Calculated properties

## Ba2Au2SnAs (P-6m2)
HSE06 hybrid DFT results
near-Fermi-level density of states (DOS, window half-width ≈ 0.2 eV): 0.428 states/eV per atom

## Ti3Sn (Cmcm), (110) surface, 5.0 Å film
DFT (PBEsol) results
near-Fermi-level density of states (DOS, window half-width ≈ 0.2 eV): 2.015 states/eV per atom

## LaZn5Ga2 (Immm), (100) surface, 10.1 Å film
HSE06 hybrid DFT results
remark: doubtful
near-Fermi-level density of states (DOS, window half-width ≈ 0.2 eV): 0.327 states/eV per atom

## Ba2CuO4 (I4/mmm), (001) surface, 19.1 Å film
mBEEF results
near-Fermi-level density of states (DOS, window half-width ≈ 0.2 eV): 0.507 states/eV per atom

## Ag2Cu3Al8 (Cmmm), (110) surface, 6.8 Å film
DFT (PBEsol) results
remark: doubtful
near-Fermi-level density of states (DOS, window half-width ≈ 0.2 eV): 0.385 states/eV per atom

## Ir2Rh intermetallic (P4/mmm), (101) surface, 10.5 Å film
r2SCAN+SOC results
near-Fermi-level density of states (DOS, window half-width ≈ 0.2 eV): 1.138 states/eV per atom

## Pt2Au, (0001) film, about 14 Å thick ({111} on the underlying cubic axes), with Pd for the outermost Pt
r2SCAN meta-GGA results
near-Fermi-level density of states (DOS, window half-width ≈ 0.2 eV): 0.931 states/eV per atom

## HfTa2SnSe8 (hafnium tantalum tin selenide) (P2/m), 2D form, 2 layers
r2SCAN+rVV10 results
near-Fermi-level density of states (DOS, window half-width ≈ 0.2 eV): 0.212 states/eV per atom